DFT results

Calculations on the reaction S-S + HBr → S-Br + H-S of one molecule with one S-S bond in GeS2 glass (typical-bond average, N = 3) with r2SCAN on r2SCAN+rVV10 geometries (remark: barely checked against measurements; a learned potential made the glass; probably about 0.2 eV too low, to judge by coupled cluster on molecules; many such bonds gave no path; at some sites a higher saddle may lie on the way) yield a barrier height ΔE‡ relative to the infinitely separated molecule and glass of 1.53 eV and a ΔE‡ relative to the molecule's lowest minimum beside the bond of 1.59 eV.
Calculations on the reaction Ge-Ge + HCl → Ge-Cl + H-Ge of one molecule with one Ge-Ge bond in GeSe glass (reacting bond 2.6 Å long, chosen for a low transition-state energy, attacked atom Ge bonded to 3 Se and 1 Ge, leaving atom Ge bonded to 2 Se and 1 Ge, angles 92° and 93° to the bond) with PBE0-D3(BJ) on r2SCAN+rVV10 geometries (remark: barely checked against measurements; a learned potential made the glass; probably about 0.2 eV too low, to judge by coupled cluster on molecules; the highest of 2 saddles; the attacked bond doesn't fully break) yield a barrier height ΔE‡ relative to the infinitely separated molecule and glass of 0.74 eV and a ΔE‡ relative to the molecule's lowest minimum beside the bond of 0.79 eV.
With r2SCAN on r2SCAN+rVV10 geometries, we obtain for the reaction B-N + H2S → B-SH + H-N of one molecule with one B-N bond in sp²-bonded a-BN (one typical bond, r = 1.42 Å, θ(B–N–B) = 102°/115° to it, nearest neighbors of attacked B: 3 N, of leaving N: 3 B) (remark: barely checked against measurements; the glass is a bond-switching model; probably about 0.2 eV too low, to judge by coupled cluster on molecules; the attacked bond doesn't fully break) a barrier height ΔE‡ relative to the infinitely separated molecule and glass of 2.25 eV and a ΔE‡ relative to the molecule's lowest minimum beside the bond of 1.79 eV.
With r2SCAN+rVV10, we obtain for the reaction Si-N + H2S → Si-SH + H-N of one molecule with one Si-N bond in amorphous SiOCN with 11% H (modelled as Si40O40N18C10H14) (at one 1.75 Å bond picked for a low product, with the attacked Si bonded to 2 O and 2 N, and the leaving N to 3 Si at angles of 125° and 126° to the bond) (remark: barely checked against measurements; the glass is a bond-switching model; probably about 0.2 eV too low, to judge by coupled cluster on molecules) a barrier height ΔE‡ relative to the infinitely separated molecule and glass of 1.04 eV and a ΔE‡ relative to the molecule's lowest minimum beside the bond of 1.59 eV.
With PBE0-D3(BJ) on r2SCAN+rVV10 geometries, we obtain for the reaction La-O + NH3 → La-NH2 + H-O of one molecule with one La-O bond in amorphous La2Si2O7 (lowest found in a search over such bonds) (remark: barely checked against measurements; a learned potential made the glass; probably about 0.2 eV too low, to judge by coupled cluster on molecules; the search is unsure in glasses with a metal; the attacked bond doesn't fully break) a barrier height ΔE‡ relative to the infinitely separated molecule and glass of -0.04 eV.
With rev-vdW-DF2 on r2SCAN+rVV10 geometries, we obtain for the reaction Sn-O + H2 → Sn-H + H-O of one molecule with one Sn-O bond in amorphous ZnSnO3 (lowest found in a search over such bonds) (remark: barely checked against measurements; a learned potential made the glass; probably about 0.2 eV too low, to judge by coupled cluster on molecules; the search is unsure in glasses with a metal; reducing the cations instead may be far more favourable; the molecule may have easier ways to react; the attacked bond doesn't fully break; the energy may include a settling of the glass; a higher saddle may lie on the way) a barrier height ΔE‡ relative to the infinitely separated molecule and glass of 1.04 eV.
Calculations on the reaction Ti-O + HCl → Ti-Cl + H-O of one molecule with one Ti-O bond in TiO2 glass (for one 1.92 Å Ti–O bond chosen for its low-energy transition state, attacked Ti coordinated by 5 O, leaving O by 3 Ti, Ti–O–Ti angles 101° and 131° to that bond) with rev-vdW-DF2 on r2SCAN+rVV10 geometries (remark: barely checked against measurements; a learned potential made the glass; probably about 0.2 eV too low, to judge by coupled cluster on molecules; the search is unsure in glasses with a metal; the attacked bond doesn't fully break) yield a barrier height ΔE‡ relative to the infinitely separated molecule and glass of 0.44 eV.
Calculations on the etch step (*N)(*O)2Si(NH2) + HCl(g) → (*N)(*O)SiCl(NH2) + *OH (HCl breaking the Si-O back bond) on a-Si2N2O with coverages of 1.7 nm⁻² for NH2, 3.4 nm⁻² for OH and 3.4 nm⁻² for NH (site: Si, initial bonds: O 1.63 Å, O 1.64 Å, N 1.71 Å, N 1.72 Å, bond broken: 1.63 Å, cell area: 1.18 nm²) with HSE06-D3(BJ)//r2SCAN+rVV10 (remark: r2SCAN+rVV10 missed its lab check on barriers; a higher saddle may lie on the way; its edge-sharing tetrahedra may be unusually reactive; one patch of a glass that a learned potential made; one site of one small amorphous model; the saddle covers only a later part of the step; the surface is metastable, as it has a lower form) yield an energy of the transition state with respect to the infinitely separated reactants of 0.43 eV.
Calculations on the reaction Se-Se + H2S → Se-SH + H-Se of one molecule with one Se-Se bond in amorphous GeSe2 (at one 2.34 Å bond picked for a low transition state, with the attacked Se bonded to 1 Se and 1 Ge, and the leaving Se to 1 Se and 1 Ge at an angle of 102° to the bond) with PBE0-D3(BJ) on r2SCAN+rVV10 geometries (remark: barely checked against measurements; a learned potential made the glass; other bonds change too; probably about 0.2 eV too low, to judge by coupled cluster on molecules) yield a barrier height ΔE‡ relative to the infinitely separated molecule and glass of 1.30 eV and a ΔE‡ relative to the molecule's lowest minimum beside the bond of 1.65 eV.
With r2SCAN on r2SCAN+rVV10 geometries, we obtain for the reaction Si-O + H2 → Si-H + H-O of one molecule with one Si-O bond in low-density amorphous SiO2 network (for one 1.63 Å Si–O bond chosen for its low-energy transition state, attacked Si coordinated by 4 O, leaving O by 2 Si, Si–O–Si angle 125°) (remark: barely checked against measurements; the glass is a bond-switching model; probably about 0.2 eV too low, to judge by coupled cluster on molecules) a barrier height ΔE‡ relative to the infinitely separated molecule and glass of 2.06 eV and a ΔE‡ relative to the molecule's lowest minimum beside the bond of 2.09 eV.
With rev-vdW-DF2 on r2SCAN+rVV10 geometries, we obtain for the reaction Si-H + NH3 → Si-NH2 + H2 of one molecule with one Si-H bond in amorphous hydrogenated silicon with 10 at.% hydrogen content (simulated as H12Si108) (single Si–H bond (1.5 Å) chosen for a low TS energy, attacked Si with neighbours H at 1.50, Si at 2.32, Si at 2.36, Si at 2.37 Å, leaving H with 1 Si neighbours) (remark: barely checked against measurements; a learned potential made the glass; some cells of the glass have a lower form; probably about 0.2 eV too low, to judge by coupled cluster on molecules; the highest of 2 saddles) a barrier height ΔE‡ relative to the infinitely separated molecule and glass of 0.45 eV.
Calculations on the etch step (*Si)2(*SiH)Si(NH2) + HBr(g) → (*Si)2SiBr(NH2) + *SiH2 (HBr breaking the Si-Si dimer bond) on Si(100)-(2×1), with one NH2 and one H on each dimer, and every NH2 on the same side of the row (1.18 nm² cell) with HSE06-D3(BJ)//r2SCAN+rVV10 (remark: r2SCAN+rVV10 missed its lab check on barriers; a higher saddle may lie on the way) yield an energy of the transition state with respect to the infinitely separated reactants of 0.42 eV and a reverse activation energy of 1.57 eV.